Within PBE+D3(BJ), HfZrSnS6 [P3m1] (+2% biaxial strain in the (0001) plane, other dimensions held) is found to have a ΔE vs. the undeformed cell of 8.142 meV atom⁻¹ and a mean in-plane stress (negative in compression) of 3.072 GPa.
Within bond-order (force field), Cd₃Se₂Te [P3m1] (under uniaxial strain of +2.25% in the [0001] direction) is found to have a ΔE vs. the undeformed cell of 2.741 meV atom⁻¹ and a stress along the uniaxial loading direction (positive for tension) of 1.308 GPa.